B3 Ga1 N2 P2 (Pmm2) / HSE06@PBE / calculated band gap: 0.88 eV